Calculated properties

HSE06 predicts that N4NbO4Ta3 [Cm] (remark: doubtful: it includes the strain energy of another functional's geometry) has a mixing energy relative to TaNO and NbNO in the C2/m structure of 4.766 meV/atom.